Relaxed structures from a DFT study of SiH3N(CH3)2 adsorbed on Si-terminated tetragonal WSi2(112) precovered with 14.5 F per nm²

They can include metastable forms and reference structures, such as a clean host or a free molecule. Learned potentials proposed many of the starting structures, and made any amorphous part.

A slab (C2F18H9NSi61W24), relaxed in rev-vdW-DF2 with the first 48 atoms held:
115
Lattice="12.8777 0 0 -3.2607 9.6582 0 0 0 27.5" pbc="T T F"
Si 3.079 3.092 6
Si 9.518 3.092 6
Si -0.154 6.311 6
Si 6.285 6.311 6
Si 3.051 9.531 6
Si 9.49 9.531 6
Si 5.51 2.3 6.67
Si 11.949 2.3 6.67
Si 2.276 5.519 6.67
Si 8.715 5.519 6.67
Si -0.957 8.739 6.67
Si 5.482 8.739 6.67
W 1.479 1.485 7.322
W 7.918 1.485 7.322
W 4.685 4.705 7.322
W 11.124 4.705 7.322
W 1.451 7.924 7.322
W 7.89 7.924 7.322
Si 3.887 0.671 7.973
Si 10.326 0.671 7.973
Si 0.654 3.89 7.973
Si 7.093 3.89 7.973
Si 3.86 7.109 7.973
Si 10.299 7.109 7.973
Si 3.085 3.098 8.643
Si 9.524 3.098 8.643
Si -0.148 6.317 8.643
Si 6.29 6.317 8.643
Si 3.057 9.537 8.643
Si 9.496 9.537 8.643
W 5.493 2.283 9.294
W 11.932 2.283 9.294
W 2.26 5.503 9.294
W 8.699 5.503 9.294
W -0.973 8.722 9.294
W 5.465 8.722 9.294
Si 1.462 1.468 9.946
Si 7.901 1.468 9.946
Si 4.668 4.688 9.946
Si 11.107 4.688 9.946
Si 1.435 7.907 9.946
Si 7.874 7.907 9.946
Si 3.893 0.676 10.616
Si 10.332 0.676 10.616
Si 0.66 3.896 10.616
Si 7.099 3.896 10.616
Si 3.866 7.115 10.616
Si 10.304 7.115 10.616
W 9.5 3.073 11.223
W -0.187 6.286 11.213
W 6.281 6.302 11.239
W 9.477 9.511 11.233
W 3.077 3.096 11.294
W 3.035 9.532 11.251
Si 5.498 2.279 12.029
Si 11.934 2.256 12.005
Si 2.255 5.535 11.964
Si 8.701 5.497 12.013
Si -1.011 8.713 12.044
Si 5.448 8.705 11.995
Si 1.434 1.433 12.505
Si 4.716 4.699 12.518
Si 7.858 7.918 12.515
Si 7.896 1.516 12.659
Si 11.086 4.698 12.715
Si 1.4 7.897 12.743
W 3.86 7.124 13.126
W 3.941 0.711 13.235
W 10.34 0.699 13.193
W 0.703 3.943 13.182
W 7.152 3.943 13.228
W 10.299 7.184 13.28
Si -0.155 6.31 13.729
Si 2.832 2.808 13.825
Si 9.548 3.116 13.772
Si 3.117 9.462 13.801
Si 6.013 6.145 13.871
Si 8.76 8.889 14.469
Si 8.595 0.148 14.949
F -0.367 3.162 15.043
Si 1.995 5.047 15.012
Si 11.549 1.778 15.051
F 3.497 4.144 15.146
F 2.842 6.481 15.097
F -0.37 9.371 15.146
F 9.418 6.018 15.156
F 0.092 0.794 15.323
F 6.015 2.813 15.299
Si 8.186 4.891 15.395
Si -1.335 8.029 15.415
Si 4.984 1.526 15.458
F 8.22 8.407 15.916
F 5.388 8.508 15.918
F 8.302 1.294 16.052
F -0.29 7.058 16.211
F 5.743 0.471 16.42
F 7.207 5.733 16.371
F 3.901 2.046 16.532
F 8.894 3.954 16.494
F 1.496 4.893 16.513
F 11.04 1.869 16.558
F -2.158 8.504 16.704
H 4.647 6.036 17.203
H 6.798 9.438 18.109
H 3.361 7.837 18.259
Si 4.448 6.839 18.449
H 7.902 7.21 18.54
H 5.079 9.623 18.552
C 6.024 9.15 18.844
N 5.885 7.711 18.911
H 6.93 5.922 19.303
C 7.098 7.007 19.272
H 4.117 5.871 19.54
H 6.335 9.553 19.826
H 7.458 7.334 20.266

A slab (C2F18H9NSi61W24), relaxed in rev-vdW-DF2 with the first 48 atoms held:
115
Lattice="12.8777 0 0 -3.2607 9.6582 0 0 0 27.5" pbc="T T F"
Si 3.079 3.092 6
Si 9.518 3.092 6
Si -0.154 6.311 6
Si 6.285 6.311 6
Si 3.051 9.531 6
Si 9.49 9.531 6
Si 5.51 2.3 6.67
Si 11.949 2.3 6.67
Si 2.276 5.519 6.67
Si 8.715 5.519 6.67
Si -0.957 8.739 6.67
Si 5.482 8.739 6.67
W 1.479 1.485 7.322
W 7.918 1.485 7.322
W 4.685 4.705 7.322
W 11.124 4.705 7.322
W 1.451 7.924 7.322
W 7.89 7.924 7.322
Si 3.887 0.671 7.973
Si 10.326 0.671 7.973
Si 0.654 3.89 7.973
Si 7.093 3.89 7.973
Si 3.86 7.109 7.973
Si 10.299 7.109 7.973
Si 3.085 3.098 8.643
Si 9.524 3.098 8.643
Si -0.148 6.317 8.643
Si 6.29 6.317 8.643
Si 3.057 9.537 8.643
Si 9.496 9.537 8.643
W 5.493 2.283 9.294
W 11.932 2.283 9.294
W 2.26 5.503 9.294
W 8.699 5.503 9.294
W -0.973 8.722 9.294
W 5.465 8.722 9.294
Si 1.462 1.468 9.946
Si 7.901 1.468 9.946
Si 4.668 4.688 9.946
Si 11.107 4.688 9.946
Si 1.435 7.907 9.946
Si 7.874 7.907 9.946
Si 3.893 0.676 10.616
Si 10.332 0.676 10.616
Si 0.66 3.896 10.616
Si 7.099 3.896 10.616
Si 3.866 7.115 10.616
Si 10.304 7.115 10.616
W 3.074 3.075 11.232
W -0.182 6.28 11.242
W 6.274 6.303 11.232
W 9.476 9.52 11.229
W 9.514 3.1 11.263
W 3.035 9.517 11.256
Si 2.275 5.424 11.925
Si 8.67 5.529 11.905
Si 11.945 2.243 11.957
Si -1.046 8.732 12.026
Si 5.454 2.237 12.07
Si 5.423 8.696 12.054
Si 1.536 1.484 12.503
Si 7.928 1.522 12.524
Si 4.696 4.713 12.477
Si 1.378 7.88 12.507
Si 7.862 7.96 12.492
Si 11.091 4.655 12.714
W 10.382 0.731 13.188
W 0.664 3.847 13.192
W 7.116 4.016 13.181
W 3.836 7.08 13.244
W 10.279 7.125 13.249
W 3.921 0.635 13.272
Si -0.189 6.228 13.758
Si 9.234 2.844 14.026
Si 2.616 2.663 14.374
Si 8.962 9.033 14.36
Si 8.762 5.548 14.475
Si 2.124 5.618 14.536
Si 5.672 5.69 14.458
Si 2.355 8.673 14.497
Si 12.098 2.254 14.663
F 3.763 3.771 14.893
F 6.291 3.011 15.019
Si 5.106 8.155 15.039
F 5.962 9.597 14.99
F 0.312 0.767 15.061
Si 5.334 1.634 15.101
F -0.453 9.233 15.082
F 6.57 7.232 15.199
F 6.733 0.681 15.318
Si -1.464 7.921 15.406
F 9.052 2.764 15.674
H 10.891 4.746 15.742
F 8.373 8.667 15.827
F 2.32 2.09 15.861
F 5.42 5.258 15.995
F 1.915 8.379 16.02
F 2.055 5.493 16.142
F 8.527 5.6 16.08
F -0.482 6.911 16.238
F 4.876 1.729 16.621
F 4.704 8.202 16.58
N 11.817 2.453 16.704
F -2.181 8.519 16.718
H 10.054 1.211 16.779
H 0.899 3.237 17.14
Si 11.085 4.121 17.068
C 10.976 1.369 17.337
H 11.56 0.447 17.375
H 0.725 1.463 17.352
C 0.238 2.434 17.476
H -0.761 4.848 17.843
H 9.852 3.914 17.857
H 10.725 1.679 18.363
H 0.001 2.585 18.541

A slab (F18Si60W24), relaxed in rev-vdW-DF2 with the first 48 atoms held:
102
Lattice="12.8777 0 0 -3.2607 9.6582 0 0 0 27.5" pbc="T T F"
Si 3.079 3.092 6
Si 9.518 3.092 6
Si -0.154 6.311 6
Si 6.285 6.311 6
Si 3.051 9.531 6
Si 9.49 9.531 6
Si 5.51 2.3 6.67
Si 11.949 2.3 6.67
Si 2.276 5.519 6.67
Si 8.715 5.519 6.67
Si -0.957 8.739 6.67
Si 5.482 8.739 6.67
W 1.479 1.485 7.322
W 7.918 1.485 7.322
W 4.685 4.705 7.322
W 11.124 4.705 7.322
W 1.451 7.924 7.322
W 7.89 7.924 7.322
Si 3.887 0.671 7.973
Si 10.326 0.671 7.973
Si 0.654 3.89 7.973
Si 7.093 3.89 7.973
Si 3.86 7.109 7.973
Si 10.299 7.109 7.973
Si 3.085 3.098 8.643
Si 9.524 3.098 8.643
Si -0.148 6.317 8.643
Si 6.29 6.317 8.643
Si 3.057 9.537 8.643
Si 9.496 9.537 8.643
W 5.493 2.283 9.294
W 11.932 2.283 9.294
W 2.26 5.503 9.294
W 8.699 5.503 9.294
W -0.973 8.722 9.294
W 5.465 8.722 9.294
Si 1.462 1.468 9.946
Si 7.901 1.468 9.946
Si 4.668 4.688 9.946
Si 11.107 4.688 9.946
Si 1.435 7.907 9.946
Si 7.874 7.907 9.946
Si 3.893 0.676 10.616
Si 10.332 0.676 10.616
Si 0.66 3.896 10.616
Si 7.099 3.896 10.616
Si 3.866 7.115 10.616
Si 10.304 7.115 10.616
W 3.073 3.075 11.23
W -0.182 6.284 11.246
W 6.279 6.297 11.235
W 9.476 9.521 11.217
W 9.518 3.1 11.275
W 3.03 9.523 11.254
Si 11.94 2.256 11.868
Si 2.284 5.44 11.924
Si 8.666 5.528 11.921
Si -1.042 8.718 12.026
Si 5.423 8.687 12.043
Si 5.441 2.236 12.087
Si 1.533 1.471 12.475
Si 7.927 1.516 12.535
Si 4.695 4.71 12.49
Si 7.881 7.961 12.501
Si 1.408 7.914 12.591
Si 11.091 4.677 12.707
W 10.387 0.715 13.164
W 0.668 3.862 13.173
W 7.14 3.987 13.195
W 3.853 7.087 13.233
W 3.86 0.661 13.29
W 10.276 7.122 13.259
Si -0.177 6.261 13.767
Si 9.253 2.813 14.065
Si 12.097 2.192 14.3
Si 5.711 5.706 14.437
Si 8.947 9.012 14.434
Si 2.389 2.61 14.488
Si 8.806 5.51 14.507
Si 2.08 5.787 14.535
Si 2.516 8.941 14.523
F 6.331 2.914 15.04
F 6.037 9.571 14.975
F 6.847 0.445 15.118
F 0.258 0.793 15.057
Si 4.932 1.998 15.088
F 3.927 3.478 15.134
Si 5.13 8.164 15.055
F -0.454 9.199 15.089
F 6.614 7.198 15.162
Si -1.465 7.888 15.448
F 9.345 2.794 15.695
F 1.927 8.417 15.934
F 8.326 8.754 15.897
F 2.045 2.221 16.017
F 5.439 5.242 15.961
F 2.111 5.508 16.113
F 8.688 5.507 16.109
F -0.517 6.831 16.24
F 4.883 1.65 16.631
F 4.775 8.157 16.599
F -2.195 8.507 16.721
